Computed values

Task: estimate the r2SCAN+rVV10 result for orthorhombic LiAl₅Sb₅I (No. 31).
Answer: enthalpy of formation -0.40 eV atom⁻¹

Q: What does DFT-r2SCAN give for Zr4MoC5 (R-3m)?
A: The enthalpy of formation is -0.78 eV atom⁻¹.

Task: estimate the DFT-r2SCAN result for monoclinic CuV(PO₄)₂ (No. 11).
Answer: enthalpy of formation -2.15 eV atom⁻¹

Task: estimate the DFT-r2SCAN result for hexagonal Ta₄C₃N (No. 194).
Answer: enthalpy of formation -0.83 eV atom⁻¹

Q: What does DFT-r2SCAN give for CdZn3In4Ge4N12 (P1)?
A: The enthalpy of formation is -0.18 eV atom⁻¹.

Q: What does DFT-r2SCAN give for WFeIr2 (Cmcm)?
A: The enthalpy of formation is -0.23 eV atom⁻¹.

Q: What does DFT-r2SCAN give for hexagonal ScHf₃Ti₅ (No. 189)?
A: The enthalpy of formation is 0.01 eV atom⁻¹.

Task: estimate the DFT-PBEsol result for trigonal KHfTa₂N₄ (No. 164).
Answer: enthalpy of formation -1.21 eV atom⁻¹

Task: estimate the HSE06+D3 result for monoclinic MgZn₃(SeH)Se₃Cl (No. 11).
Answer: enthalpy of formation -0.93 eV atom⁻¹

Task: estimate the HSE06+D3 result for rhombohedral InSBr (No. 160).
Answer: enthalpy of formation -0.76 eV atom⁻¹

Q: What does DFT-r2SCAN give for Ca2Th3Hf5N10 (C2/m) (no spin)?
A: The enthalpy of formation is -1.79 eV atom⁻¹.

Task: estimate the r2SCAN+U result for trigonal GdMg₃Mo₆O₁₅N (No. 156).
Answer: enthalpy of formation -2.18 eV atom⁻¹

Q: What does rev-vdW-DF2 give for Zn8Sb15IF64 (Cm)?
A: The enthalpy of formation is -2.32 eV atom⁻¹.

Q: What does r2SCAN+U give for cubic Cs₂LiCeF₆ (No. 225)?
A: The enthalpy of formation is -3.56 eV atom⁻¹.

Task: estimate the DFT (LDA) result for cubic ScCu₄Ga (No. 216).
Answer: enthalpy of formation -0.29 eV atom⁻¹

Q: What does DFT-r2SCAN give for rhombohedral GaSn₄Bi (No. 166) (NSP calculation)?
A: The enthalpy of formation is 0.06 eV atom⁻¹.

Task: estimate the DFT-r2SCAN result for rhombohedral Sr₃As₂O₆ (No. 148).
Answer: enthalpy of formation -2.46 eV atom⁻¹

Task: estimate the DFT-r2SCAN result for rhombohedral In₂Hf₈N₉ (No. 166).
Answer: enthalpy of formation -1.65 eV atom⁻¹

Q: What does DFT-r2SCAN give for fergusonite LuNbO₄?
A: The enthalpy of formation is -3.43 eV atom⁻¹.

Q: What does DFT-r2SCAN give for monoclinic Cs₂Hf₉N₁₂ (No. 12)?
A: The enthalpy of formation is -1.68 eV atom⁻¹.

Q: What does HSE06+D3 give for InAsS4 (I-4)?
A: The enthalpy of formation is -0.28 eV atom⁻¹.

Q: What does DFT-r2SCAN give for HfSn4O6 (P-421c)?
A: The enthalpy of formation is -1.96 eV atom⁻¹.

Task: estimate the DFT-HSE06 result for hexagonal Ba₅Ta₄O₁₅ (No. 186).
Answer: enthalpy of formation -3.10 eV atom⁻¹

Q: What does DFT-HSE06 give for MgAl3As3Te (Pca21)?
A: The enthalpy of formation is -0.68 eV atom⁻¹.

Q: What does r2SCANh give for monoclinic Ag₂₃S₈Br₈Cl (No. 6)?
A: The enthalpy of formation is -0.27 eV atom⁻¹.

Q: What does r2SCAN+rVV10 give for monoclinic Sr₂₄AgSi₇O₈ (No. 6)?
A: The enthalpy of formation is -1.49 eV atom⁻¹.

Q: What does DFT-HSE06 give for BaFeO2F (P3121)?
A: The enthalpy of formation is -2.65 eV atom⁻¹.

Task: estimate the DFT-r2SCAN result for orthorhombic GaHfTaN₄ (No. 74).
Answer: enthalpy of formation -1.19 eV atom⁻¹

Q: What does DFT-r2SCAN give for Ti2Ta9S2 (I4/mmm)?
A: The enthalpy of formation is -0.47 eV atom⁻¹.

Q: What does r2SCAN+rVV10 give for rhombohedral ordered Ga₀.₅Al₀.₅Te (No. 160)?
A: The enthalpy of formation is -0.44 eV atom⁻¹.

Task: estimate the DFT-r2SCAN result for TiO2 (Pbcn).
Answer: enthalpy of formation -3.27 eV atom⁻¹
In the lab, TiO2 (rutile, P42/mnm) shows a formation enthalpy of -942 kJ/mol, or -3.25 eV/atom (298 K).

Task: estimate the DFT-r2SCAN result for tetragonal Cs₂Ba₄Hf₃Ta₂O₁₆ (No. 139).
Answer: enthalpy of formation -3.33 eV atom⁻¹